Formula  Space group  System  Functional  Remark  Result
otherwise H-terminated Si(001)-(2×1) with nonrebonded SB steps  -  reaction CH3* + H* → CH4(g) (recombinative desorption) at two neighbouring atoms of a step's edge (Si-CH3 and Ge-H), 4.73 nm² surface cell  HSE06-D3(BJ)//r2SCAN+rVV10  r2SCAN+rVV10 missed its lab check on barriers; a spin crossing wasn't calculated; a state with two lone dangling bonds may have a lower, spin-polarized form  activation energy Ea 2.75 eV
gaseous tris(cyclopentadienyl)yttrium (YCp3)  -  C atom (bonded to H, 2 C and Y; one of 15 alike), isolated molecular species  r2SCAN on r2SCAN+rVV10 geometries  -  net Bader charge of the carbon atom in the ground state -0.13 e; q_Bader(C) with the core hole (hole charge included) -1.28 e; CLS_max − CLS_min for C 1s over like atoms (initial state) 0.10 eV
amorphous InGaZnO4 of low density (5.24 g/cm³)  -  O atom (bonded to 2 Ga and 1 Zn at 1.82 to 1.94 Å), defect-free, quenched sample 7  r2SCAN with semicore states  such values missed their lab check; a learned potential made the glass  oxygen-17 quadrupolar coupling C_Q 5.20 MHz
cyclo-CH(CH₂CH₃)CH₂CH₂CH₂CH₂CH₂ adsorption structure on Ru(101̄5)  -  -  RPBE//rev-vdW-DF2  the same calculation in rev-vdW-DF2 missed its lab check  adsorption energy, with more negative values meaning stronger binding 0.34 eV; energy of formation from CH₄(g) and H₂(g) 6.65 eV
β-Si₃N₄(101̄0) (clean surface)  -  etch step CH3Cl(g) → CH3 (on 1 N) + Cl (on 1 Si), with the surface's N-Si parted (CH3Cl breaking its C-Cl bond), 1.32 nm² surface cell  HSE06-D3(BJ)//r2SCAN+rVV10  not checked against measurements  energy barrier from the adsorbed reactants to the transition state 0.69 eV; transition-state energy relative to the separated reactants -0.57 eV; energy barrier for the reverse reaction 3.74 eV
C15 NaPt₂  -  r²SCAN geometry  PBEsol + Boltzmann transport with a constant mean free path  the same calculation in r2SCAN missed its lab check  weak-field ordinary Hall coefficient at 295 K 1.76 ×10⁻¹⁰ m³/C
gaseous Rh(O2CH)  -  name: (formato)rhodium  CCSD(T)//ωB97X-D3(BJ)  not checked against measurements  ionization energy without geometry relaxation 8.85 eV; IP_ad 8.29 eV; vertical EA 1.03 eV
a-Ga₂O₃  -  Ga atom (neighbours O at 1.85, 1.85 and 1.92 Å; H at 1.54 Å; nearest metal Ga at 2.97 Å; 1.54 Å from the defect) at interstitial H (charge -1; as H on metal; nearest metals Ga at 1.5 Å, Ga at 2.7 Å, Ga at 2.9 Å, Ga at 3.1 Å and Ga at 3.4 Å)  LAK on r2SCAN geometries  such values missed their lab check; a learned potential made the glass; usually not the lowest form at this charge  C_Q (e²qQ/h) of ⁷¹Ga -29.7 MHz; η (EFG) 0.66
the gas-phase reaction SiI3N(C(CH3)(NCH3))(CH3) → CH3NC(CH3)NCH2 + SiHI3  -  -  rev-vdW-DF2//PBE0-D3(BJ)  not checked against measurements  enthalpy of reaction at 298 K 203.2 kJ/mol
formation of 2 OH* from H₂O* and O* on the Mo(110) facet  -  -  rev-vdW-DF2  this method missed its lab check; a lower minimum lies just before the saddle  activation energy relative to the separately adsorbed reactants 0.23 eV
hexagonal SiC  No. 186  4H phase, strain applied normal to the (112̄0) plane with in-plane lattice vectors fixed  PBEsol  -  σ_true at 18% tensile strain 52.1 GPa; σ_true at 21% tensile strain 54.8 GPa; σ_true at 24% tensile strain 56.4 GPa; σ_true at 27% tensile strain 57.0 GPa; σ_true at 30% tensile strain 56.7 GPa; σ_true at 33% tensile strain 55.7 GPa
amorphous SiO₂ with 4.1 OH/nm²  -  reaction O-H* + MoO2Cl2 → O-MoO2Cl* + HCl at a full inhibitor layer of tris(dimethylamino)(methyl)silane (bound by SiMe(NMe2)3 + H* → SiC5H15N2* + C2H7N; 1.4 per nm²), less one molecule per cell,, 1.45 nm² slab cell, gas phase at 10 Pa  transition-state theory on rev-vdW-DF2//r2SCAN+rVV10  not checked against measurements; one patch of a glass that a learned potential made; the slab has a lower form; with estimated vibrations  Arrhenius activation energy for reaction from the adsorbed state (400 °C) 0.70 eV; log10(k/s⁻¹) from the adsorbed state at 400 °C 8.0; base-10 logarithm of the reverse rate coefficient in s⁻¹ at 400 °C 8.8; Ea,des of the gaseous product at 400 °C (Arrhenius) 0.49 eV; log10 of the rate coefficient for desorption of the gaseous product in s⁻¹ at 400 °C 12.3; decadic logarithm of the reaction probability per incident molecule at 400 °C -5.3
interstitial H atom in the subsurface layers of the Al/Sc-terminated Al₃Sc(111) slab  -  1.1 hydrogen atoms per nm², in the most stable of the sites lying 2.15 to 4.3 Å under the surface  rev-vdW-DF2  -  lowest of the three vibrational frequencies of H (host atoms fixed) 690 cm-1; H local vibrational mode (LVM) frequency, middle of three, host frozen 1064 cm-1; ν_max(H) (highest of 3 modes, fixed host) 1068 cm-1
polar orthorhombic (Pca21) ZrO2 with Ce on 6.25% of the cation sites  -  (001) film at +2% biaxial strain, one quasi-random Zr30Ce2O64 cell, single domain, axis 1 the long one and 3 along the polarization as counted from fluorite  r2SCAN  not checked against measurements  e33 -2.23 C m⁻²; e31 -3.42 C m⁻²; e32 -2.29 C m⁻²; e15 -0.59 C m⁻²; e24 0.53 C m⁻²
α-Al₂O₃  No. 167  Irᵢ center, overall spin moment 0 μB when the defect charge is +1, 1 μB when it is 0  DD-r2SCAN  one charge is never the lowest (negative U)  offset ΔQ of the potential energy curve minima for charge states +1 and 0 4.89 amu^½ Å; maximum atomic displacement between charge states +1 and 0 0.31 angstrom
cleavage of hydrogen from surface-bound CH₃N(CH₂)CH₃, with CH₃N(CH₂)CH₂ and H both staying adsorbed, on RuAl(100) terminated by aluminum  -  -  r2SCAN+rVV10//rev-vdW-DF2  the same calculation in rev-vdW-DF2 missed its lab check  transition-state energy relative to the adsorbed reactant 1.40 eV
peroxide state of self-trapped holes (charge +2) in amorphous In-Ga oxide with cation ratio In:Ga = 3:1  -  on atoms within a few Å of an O site at the VBM, initial O–In bond lengths 2.05, 2.14 and 2.19 Å  DD-PBE0  a learned potential made the glass; not checked against measurements, and a related check on crystals missed; a single hole may be bound too weakly; one site in one model; a lower form of another sort isn't counted  effective U of the defect -1.78 eV
orthorhombic LaRh  No. 63  crystal structure from r2SCAN, cell edges a, c, b in order of increasing length  PBEsol  -  specific Sharvin conductance, (001) plane 0.328 ×10¹⁵ S/m²; specific Sharvin conductance, (100) plane 0.284 ×10¹⁵ S/m²; specific Sharvin conductance, (010) plane 0.209 ×10¹⁵ S/m²; specific Sharvin conductance, (110) plane 0.280 ×10¹⁵ S/m²; specific Sharvin conductance, (101) plane 0.302 ×10¹⁵ S/m²; specific Sharvin conductance, (011) plane 0.325 ×10¹⁵ S/m²
Al3Lu  Pm-3m  Lu on Al's site paired with one Al vacancy  PBEsol  not checked against measurements  Eb (Al vacancy and Lu on Al's site, isolated defects minus complex) 0.22 eV
product complex of the gas-phase ligand exchange Ir(hfac)(CO)2 + AlH3 → IrH(CO)2 + AlH2(hfac)  -  singlet; hfac: hexafluoroacetylacetonate  PW6B95-D3(BJ)//ωB97X-D3(BJ)  not checked against measurements  enthalpy relative to the separated reactants at 298 K -279.4 kJ/mol
monoclinic (P21/c) Hf0.25Zr0.75O2 with uncompensated vacancies on 3.12% of the O sites  -  stress-free, one quasi-random Zr24Hf8O62 cell  r2SCAN  not checked against measurements  shortest lattice parameter of the pseudocubic cell 5.141 angstrom; pseudocubic lattice parameter bpc, with apc ≤ bpc ≤ cpc 5.211 angstrom; max(apc, bpc, cpc) 5.314 angstrom
gaseous HfFCl3  -  name: trichlorofluorohafnium  ωB97M-V//ωB97X-D3(BJ)  -  E(cation, optimized) − E(cation, neutral geometry) -0.58 eV; negative-ion energy change on relaxing from the neutral's geometry -0.84 eV
Zr3Al3C5  P63/mmc  r2SCAN structure  HSE06  -  resistivity–mean free path product for transport along a, constant-λ approximation 22.5 ×10⁻¹⁶ Ω m²; ρ₀λ product along c (constant mean free path approximation) 1680 ×10⁻¹⁶ Ω m²; ratio λ/⟨σ⟩ of mean free path to direction-averaged conductivity (constant λ) 33.6 ×10⁻¹⁶ Ω m²
reactant complex of the gas-phase reaction HfCpCl3 + SiH3OSiOSiH3 → Hf(SiCl(OSiH3)2)CpCl2  -  singlet; second reactant: a molecular model of a twofold Si, which is a silylene; surface modeled: silica  ωB97X-D3(BJ)  -  Hf–Cl distance (bond broken in the reaction) 2.55 angstrom; hafnium-chlorine bond order from Mayer analysis for the bond that the reaction breaks 0.60; Hf-Si bond distance (bond that forms during the reaction) 3.45 angstrom; Mayer bond order for the hafnium–silicon bond established in the course of the reaction 0.04; Si-Cl bond distance (bond that forms during the reaction) 2.46 angstrom; Mayer bond order for the silicon–chlorine bond established in the course of the reaction 0.54